formula  symmetry  method  result
ScOCl  Pmmn  HSE06  theoretical minimum vertical gap between the valence and conduction bands 5.98 eV
KCu2S2 (potassium copper sulfide)  No. 139  PBEsol  line resistivity at 8 nm linewidth and 300 K (square cross-section) 49.4 micro-ohm cm
K2Ag6S7 (potassium silver sulfide)  No. 143  r2SCAN  V/N 27.1 Å^3/atom
MgCu2Ga intermetallic  No. 225  r2SCAN  magnetic moment per atom 0.00 μ_B/atom